DFT results

BaHfRhP2 (space group F222)
functional: DFT-r2SCAN
cell volume per atom: 22 Å3/atom

orthorhombic Cs$_{2}$TiSe$_{3}$ (space group Cmcm), (010) in-plane biaxial strain of +1%
functional: LAK
calculated minimum direct band gap: 1.489 eV

Si7C (space group Pmm2)
functional: HSE03
calculated energy gap: 0.0 eV

orthorhombic TiMnMo (space group Imma)
functional: DFT (LDA)
DOS near E$_{F}$ (about ±0.2 eV): 0.978 states/eV per atom
DOS spin polarization near E$_{F}$: 20.58 %
maximum spin magnetic moment on a single atom: 0.852 μ_B

monoclinic Ga$_{3}$Al$_{2}$Bi$_{3}$Sb$_{2}$ (space group C2), (001) in-plane biaxial strain of +1.6%
functional: DFT-HSE06
calculated energy gap: 0.0 eV

trigonal Er$_{3}$Sb$_{2}$Te (space group P$\bar{3}$m1), same cell size and shape as Y$_{3}$Sb$_{2}$Te
functional: PET-OMat-S (machine-learned potential)
lowest Γ-point phonon frequency excluding acoustic modes (imaginary reported as negative): 57.90 cm-1

orthorhombic ordered GaP$_{0.4}$Sb$_{0.6}$ (space group Imm2)
functional: PET-MAD-S 1.6 (machine-learned potential)
remark: without LO-TO splitting
highest-frequency Γ mode without LO–TO splitting: 354 cm-1

VPd7 (space group I4/mmm), -1% uniaxial strain along [110]
functional: HISS
cell volume per atom: 14 Å3/atom

epsilon-dititanium nitride, (110) in-plane biaxial strain of -3%
functional: DFT (LDA)
DOS near E$_{F}$ (about ±0.2 eV): 0.464 states/eV per atom
energy difference ΔE with respect to the unstrained lattice: 39.40 meV atom⁻¹
average in-plane stress (σ$_{xx}$ + σ$_{yy}$)/2 (tensile > 0): -18.61 GPa

tetragonal RuNiCu (space group I4mm)
functional: DFT-PBEsol
calculated energy gap: 0.0 eV

K4CdN2 (space group R-3m)
functional: PET-OMAD-S (machine-learned potential)
remark: without LO-TO splitting
highest-frequency Γ mode without LO–TO splitting: 547 cm-1

AuCuCoSn (space group P3m1)
functional: PET-OMat-S (machine-learned potential)
E$_{form}$: 0.1 eV/atom

cubic ScLiZnAl (space group F$\bar{4}$3m)
functional: DFT-r2SCAN
E$_{form}$: -0.3 eV/atom

orthorhombic ordered Zn$_{0.25}$Hg$_{0.75}$S (space group Amm2)
functional: DFT-PBEsol
cell volume per atom: 25 Å3/atom

In3Ga2N5 (space group R3m)
functional: PET-OMat-S (machine-learned potential)
compression modulus: 132 GPa

orthorhombic Ca$_{2}$PtZn (space group Amm2)
functional: PET-OMAD-S (machine-learned potential)
E$_{form}$: -0.6 eV/atom